First-principles data

When an excess carbon atom in a-Ta75Si25 (in one cell, at the highest saddle of the easiest endless path, with nearby atoms Ta 2.02, Ta 2.05, Ta 2.11, Ta 2.30, Ta 2.33 Å away, without zero-point energy) is calculated with r2SCAN (remark: not checked against measurements; the glass itself settled at a site, which makes this unsure; a most stable site has a host atom moved to another place, and a lower one may have been missed; for H in metallic glasses such barriers are mostly above the measured ones; a learned potential made the glass), the activation energy of diffusion is 2.54 eV. We ran RPBE on rescaled r²SCAN geometries on an excess fluorine atom in a-Ta50Si20N30 (ensemble average over cells, no zero-point contribution) (remark: not checked against measurements; a most stable site has a host atom moved to another place, and a lower one may have been missed; the glass itself settled at a site, which makes this unsure; for H in metallic glasses such barriers are mostly above the measured ones; a learned potential made the glass) and found that its activation energy of diffusion is 2.34 eV.